DFT results

According to r2SCAN molecular dynamics, the recoil ejection of Br from the surface of clean amorphous InGaZnO4 after addition of HBr at 1.7 nm⁻² (single recoil event of 4.917 eV, Br knocked outward at 0° to the surface normal, starting 0.52 Å below the highest atom, 1 Br-Ga bond to the substrate, 1.16 nm² supercell at 0 K) (remark: a learned potential made the glass) has a force pulling the Br back (at 176.8 fs) of 0.18 eV/Å.